DFT results

Formula & Symmetry & System & Method & Remark & Result \\
\hline
Sn-doped polar orthorhombic (Pca2_1) HfO$_2$ with Sn on 3.12% of the cation sites and uncompensated vacancies on 3.12% of the O sites & - & stress-free, one quasi-random Hf31SnO62 cell & r²SCAN+rVV10 & - & mean Bader charge on Sn atoms 0.47 e; mean Bader charge on Hf atoms 2.72 e; mean Bader charge on O atoms -1.37 e \\
conversion of adsorbed Al(C$_2$H$_5$)$_2$ and adsorbed ScBr$_3$ into adsorbed Al(C$_2$H$_5$)$_2$Br and adsorbed ScBr$_2$ on Al/Sc-terminated Al$_3$Sc(111) & - & - & optB88-vdW//rev-vdW-DF2 & this method puts whole depositions too far uphill & surface reaction energy ΔE, each adsorbate in its own cell 0.81 eV \\
Ru(0001) (clean surface) & - & reaction TiBr4 → TiBr3* + Br*, 1.01 nm² cell & rev-vdW-DF2//r²SCAN+rVV10 & r2SCAN+rVV10 missed its lab check on barriers; a higher saddle may lie on the way; other bonds change too; the adsorbed molecule has a nearly broken bond & activation barrier from the adsorbed state 0.07 eV \\
theta-alumina & - & aluminum-site vacancy (V$_{Al}$), charge -2, spin 1/2, on the Al site with 4 O at a mean 1.77 Å, about Cs symmetry, nucleus: Al with 6 O at 1.84 to 1.96 Å, part of the defect, 3.55 Å from the atom with the most spin & HSE & the isotropic part lacks core polarization & smallest-magnitude principal component of A(²⁷Al) 0.52 MHz; intermediate-magnitude principal component of A(²⁷Al) -0.79 MHz; largest-magnitude principal value of the ²⁷Al hyperfine tensor -0.81 MHz \\
B-tantalum pentoxide & - & substitutional gallium on the tantalum site (Ga$_{Ta}$), in the growth that favours it most, with chemical potentials relative to the elements of -3.66 eV for Ga and -8.07 eV for Ta & r²SCAN with HSE06 band edges & not checked against measurements & formation energy in the 0 charge state with the Fermi level at the valence band maximum 4.08 eV; formation energy in the -1 charge state with the Fermi level at the valence band maximum 4.92 eV; formation energy in the -2 charge state with the Fermi level at the valence band maximum 6.16 eV; formation energy ΔE$_f$ with the Fermi level at the center of the bandgap 1.42 eV \\
Al & Fm-3m & under a constant hydrostatic tension of 2 GPa, in tension along [111], other stresses relaxed, stress and strain counted from the hydrostatic state & r²SCAN & - & transverse strain along [1-10] at 1% tensile strain -0.3 %; transverse strain along [1-10] at 2.5% tensile strain -0.6 %; transverse strain along [1-10] at 5% tensile strain -1.2 %; transverse strain along [1-10] at 7.5% tensile strain -1.6 %; transverse strain along [1-10] at 10% tensile strain -2.0 %; transverse strain along [1-10] at 12.5% tensile strain -2.3 % \\
gas-phase ion-pair formation e⁻ + GeMeEt → GeMe⁺ + C2H5⁻ + e⁻ & - & - & ωB97M-V//ωB97X-D3(BJ) & not checked against measurements & thermodynamic threshold (T = 0 K) 9.69 eV \\
bare Rh(111) slab & - & C atom (in C8H24N4Ta; bonded to 3 H and N; one of 8 alike) of reacted Ta(NMe2)5 (split into C8H24N4Ta (on Rh) and C2H6N (on Rh)), coverage 1.01 per nm² & r²SCAN on r²SCAN+rVV10 geometries & other products may be lower; the hole is probably overscreened in this small cell; a charge-transfer final state, so the main line may lie higher & Bader charge of C with the core hole (hole charge included) -0.76 e; Bader electron gain ΔN of the adsorbate in response to core ionization (overestimates the transferred charge) 0.80 \\
methylated amorphous SiO$_2$ with 2.8 × 10¹⁴ Si-CH$_3$/cm² and 1.4 × 10¹⁴ OH/cm² (SiOCH model) & - & reaction PH3 → PH2* + H* (with the H going to the surface's O, opening one of the surface's Si-O bonds), 1.45 nm² cell, gas at 10 Pa & transition-state theory on rev-vdW-DF2//r²SCAN+rVV10 & this method missed its lab check on sticking probabilities; a lower path may exist; one patch of a glass that a learned potential made; the slab may have a lower form; with estimated vibrations & log k (base 10, k in s⁻¹) for the surface reaction from the adsorbed state at 250 °C -15.4 \\
gas-phase reaction CH3NHCH2CH2N(CH3)CH3 → CH3N(CH3)CH2CH2NCH2 + H2 & - & - & transition-state theory on ωB97M(2)//PBE0-D3(BJ) with Lindemann falloff & the same calculation in ωB97M-V missed its lab check on main-group rates & log10(k$_{uni}$/s⁻¹) at 300 °C, 100 Pa N$_2$ buffer gas -14.6 \\
Ir & Fm-3m & interstitial He at the coherent twin boundary on (111) & RPBE on r²SCAN geometries & not checked against measurements & defect–fault interaction energy at the energetically preferred fault site, negative if attractive -0.112 eV \\
underdense amorphous InGaZnO$_4$ of density 5.24 g/cm³ & - & In atom (neighbours O at 2.07, 2.13, 2.15, 2.16 and 2.21 Å; nearest metal Ga at 3.18 Å; 4.75 Å from the defect) at an O vacancy (charge +1; the missing O was bonded to 2 Ga and 1 Zn; nearest metals Ga at 1.8 Å, Ga at 1.8 Å, Zn at 2.1 Å, Zn at 2.9 Å and Zn at 3.6 Å) & LAK on r²SCAN geometries & a learned potential made the glass; the structure isn't a minimum in HSE06; this form is never the stable one in HSE06 & s contribution to the local spin moment in the PAW sphere 0.002 electrons; on-site p spin magnetisation within the PAW radius 0.001 electrons; local d spin magnetization in the PAW sphere 0.000 electrons \\
carbon & Fd-3m & magnesium–oxygen defect pair (Mg$_{C}$–O$_{C}$), charge -1, Cs symmetry, atom: the defect's O, with 2 C and 1 Mg as neighbours & RPBE at r²SCAN's lattice & - & Einstein frequency along the stiffest axis (all other atoms fixed) 869 cm^-1 \\
Ti5Si3 & P63/mcm & Co on Si's site & r²SCAN & - & magnetic moment on the Co atom 1.12 μ_B; relaxation volume ΔV$_{rel}$ -1.7 Å3; shortest Co-Ti interatomic distance 2.57 Å; shortest Co-Si interatomic distance 2.91 Å \\
wurtzite AlN with Mg on 16.7% of the cation sites and Ta on 8.33% of the cation sites & - & (0001) film at -1% biaxial strain, one quasi-random Al36Mg8Ta4N48 cell & r²SCAN+rVV10 & this method missed its lab check & square of the thickness-mode electromechanical coupling factor k$_t$ 8.2 % \\
gaseous BHMeCl & - & name: chloro(methyl)borane & binary-encounter-Bethe (BEB) theory on Hartree-Fock orbitals with an ωB97M-V threshold & not checked against measurements & total electron impact ionisation cross-section at 100 eV 7.88 Å²; total electron impact ionisation cross-section at 200 eV 6.14 Å²; total electron impact ionisation cross-section at 500 eV 3.54 Å²; total electron impact ionisation cross-section at 1000 eV 2.13 Å² \\